First-principles data

PBEsol on HSE06 geometries run on gallium nitride, Li_Ga–B_Ga, charge -1, spin 1/2, about C1 symmetry, nucleus: Ga with 4 N at 1.94 to 2.00 Å, 3.27 Å from the atom with the most spin (remark: the isotropic part lacks core polarization) finished: gallium-69 contact hyperfine constant = -12.4 MHz, b(⁶⁹Ga) (axial hf term, A∥ = a + 2b) = 0.51 MHz
r2SCAN on HSE06 geometries run on β-gallium oxide, Li_i–Li_Ga, charge 0, spin 1/2, on the Ga site with 4 O at a mean 1.84 Å, about C1 symmetry, nucleus: Ga with 4 O at 1.82 to 1.87 Å, 3.26 Å from the atom with the most spin (remark: a lower, rearranged state exists; the isotropic part lacks core polarization; in a test radical the isotropic part was over 25% off the all-electron value) finished: gallium-69 contact hyperfine constant = -23.2 MHz, b(⁶⁹Ga) (axial hf term, A∥ = a + 2b) = 0.62 MHz
HSE run on zinc-blende GaP (F-43m), Ru on Ga's site, charge -1, spin 1, about C3v symmetry, nucleus: Ga with 4 P at 2.34 to 2.37 Å, 3.85 Å from the atom with the most spin, mean of 6 alike (remark: the ground state is unsure; the isotropic part lacks core polarization) finished: gallium-69 contact hyperfine constant = 65.8 MHz, b(⁶⁹Ga) (axial hf term, A∥ = a + 2b) = 2.61 MHz
HSE run on gallium arsenide, V_Ga–Te_As, charge 0, spin 1, about C3v symmetry, nucleus: Ga with 4 As at 2.45 to 2.48 Å, 2.46 Å from the atom with the most spin, mean of 6 alike (remark: the ground state is unsure; probably depends on the cell's size; the isotropic part lacks core polarization) finished: gallium-69 contact hyperfine constant = -13.0 MHz, b(⁶⁹Ga) (axial hf term, A∥ = a + 2b) = 4.08 MHz